crystal, system, functional, remark, result
low-density a-InGaZnO4 model with ρ = 5.24 g·cm⁻³, "24 Ga atoms, quenched structure 3, no defects", r2SCAN meta-GGA, not checked against measurements; a learned potential made the glass, "mean initial-state Ga 1s binding-energy shift (of the 21 bonded to 4 O, relative to the mean of all) 0.02 eV; mean initial-state Ga 1s binding-energy shift (of the 3 bonded to 5 O, relative to the mean of all) -0.14 eV"
substitutional N at the O site in a-InGaZnO with In:Ga:Zn = 3:1:2, "O site, original bond lengths Ga–O 1.88 Å, Zn–O 2.01 Å, In–O 2.10 and 2.16 Å", DD-PBE0, "a learned potential made the glass; not checked against measurements, and a related check on crystals missed; a single hole may be bound too weakly; one site in one model; may include the glass's own relaxation", transition level below conduction band (+1/0) 0.04 eV; transition level below conduction band (0/-1) 1.46 eV; transition level above valence band (+1/0) 2.90 eV; transition level above valence band (0/-1) 1.49 eV
"loss of one O atom from adsorbed CHCO to the Cu(111) surface, leaving CHC* and O*", -, r2SCAN+rVV10//rev-vdW-DF2, the same calculation in rev-vdW-DF2 missed its lab check, activation barrier from the adsorbed reactant 2.19 eV
gas-phase reaction TiCl4(py) → TiCl4 + pyridine, py: pyridine, a collision-limit estimate on ωB97M-V//PBE0-D3(BJ), not checked against measurements, log10 of an upper bound on the high-pressure rate constant in s⁻¹ (200 °C) 11.1; log10 of an upper bound on the high-pressure rate constant in s⁻¹ (300 °C) 12.3
amorphous HfO2 surface with an OH density of 6.7 nm⁻², "reaction C3H9OSi* + H2 → C3H10OSi + H* at a full inhibitor layer of (dimethylamino)trimethylsilane (bound by SiMe3(NMe2) + H* → SiC3H9* + C2H7N; 2.5 per nm²), supercell area of 1.19 nm²", r2SCAN+rVV10, one patch of a glass that a learned potential made, H-O distance at the transition state (a bond that the reaction forms) 1.11 Å; H-Hf distance at the transition state (a bond that the reaction forms) 2.04 Å; H-H distance at the transition state (a bond that the reaction breaks) 1.11 Å; O-Hf distance at the transition state (a bond that the reaction breaks) 2.39 Å; lower bound on the transition state's imaginary frequency 92 cm-1; zero-point correction to the transition-state energy (relative to the separated reactants) 0.14 eV
an isolated pair of neutral Mo and La atoms, "lowest electronic state found, classical scattering by the repulsive part of the potential, by centre-of-mass energy", scalar-relativistic LDA, not checked against measurements, momentum-transfer cross section (at 100 eV) 5.11 Å²; momentum-transfer cross section (at 300 eV) 3.41 Å²; momentum-transfer cross section (at 1000 eV) 1.93 Å²; momentum-transfer cross section (at 3000 eV) 1.05 Å²
gas-phase protolysis Rh(CH2CHCHCH2)Cp + N2H4 → Rh(CH2CHCHCH2)(NH2NH) + CpH, -, PBE0-D3(BJ)//ωB97X-D3(BJ), the same calculation in ωB97M-V missed its lab check on transition metals' reaction enthalpies, reaction enthalpy at 298 K 140.2 kJ/mol
gaseous MoCp2Me, name: bis(cyclopentadienyl)(methyl)molybdenum, ωB97M-V without VV10//ωB97X-D3(BJ), not checked against measurements, mean static electronic polarizability 22.5 Å³
Hf-alloyed RP Sr3Ti2O7 (1 Ti → Hf per 2 f.u.), "stress-free, space group C2, the ideal Ruddlesden-Popper cell's axes a ≤ b", PBEsol on r2SCAN+rVV10 geometries, not checked against measurements, mean Born effective charge of Ti along a 6.78 e; mean Born effective charge of Ti along b 6.78 e; mean Born effective charge of Ti along c 5.71 e; mean Born effective charge of O along a -2.94 e; mean Born effective charge of O along b -2.94 e; mean Born effective charge of O along c -2.77 e
CNH adsorbed on W(110), -, rev-vdW-DF2, -, net Bader charge on the adsorbate -1.32 e; work function change on adsorption (one adsorbate per 1.14 nm²) -0.34 eV; highest harmonic wavenumber of the adsorbate 3273 cm-1
wurtzite AlN with 8.33% Mg and 8.33% Ti on the cation sublattice, "(0001) epitaxial film, +1% biaxial strain, alloy modeled by one Al40Mg4Ti4N48 SQS", DFT-LDA, the same calculation in r2SCAN+rVV10 missed its lab check, electromechanical coupling kt² 15.9 %
NiSi thermal ALD on Ni/Si-terminated NiSi(111) using CpNi(NO) followed by SiH3Cl, "doses: 10 Pa for 2 s then 100 Pa for 10 s, with 5 s purges", a mean-field microkinetic model on rev-vdW-DF2 (worse than guessing on published processes), "this model missed its lab check; the model has no sink for the precursor's carbon, so any that stays limits growth; some by-products' volatility is assumed; saturation is unsure, as dense layers rebuild the surface; no growth of NiSi, with solid Si3N4 favoured; that may be false, as this functional puts deposition too far uphill", net Ni growth per cycle (100 °C) 0.00 atoms/nm²; net Si growth per cycle (100 °C) 0.00 atoms/nm²
gas-phase ion-pair dissociation e⁻ + CF2I → CF2⁺ + I⁻ + e⁻, -, B2GP-PLYP-D3(BJ)//ωB97X-D3(BJ), not checked against measurements, thermochemical threshold energy at 0 K 9.15 eV
"2×1-reconstructed Ge(001), otherwise H-terminated", "reaction SiH3CH3(g) → SiH2CH3* + H* (dissociative adsorption) at the two atoms of one dimer (bare Ge and bare Ge), surface supercell of 2.56 nm²", rev-vdW-DF2//r2SCAN+rVV10, not checked against measurements, adsorption energy before reaction (negative if bound) -0.44 eV; reaction energy (from the separated reactants to the product) -1.36 eV
hydrogen-terminated 4H-SiC(0001) surface with one H bonded to each topmost Si, "(dimethylamino)trimethylsilane adsorbed, supercell area of 0.98 nm²", transition-state theory on rev-vdW-DF2//r2SCAN+rVV10, not checked against measurements; on the hexagonally stacked one of this polytype's two terraces, log10 of the rate constant of molecular desorption in s⁻¹ (150 °C) 12.8
InP, "titanium substituting for indium, +1 charge state, excluding phonon scattering by free carriers", r2SCAN + T-matrix and Boltzmann transport, this method missed its lab check on dopants that give free carriers; the defect's scattering is probably a little low, threshold defect concentration (lowering the lattice thermal conductivity at 300 K by 10%) 5.4e+18 cm⁻³; threshold defect concentration (lowering the lattice thermal conductivity at 300 K by 50%) 7e+19 cm⁻³